First-principles data

Calculations on CAsF₅N₂OSe₂ in No. 14 (at the lattice parameters of CAsF₅N₂OS₂) with r2SCAN+D3(BJ) yield a calculated band-gap energy of 2.37 eV.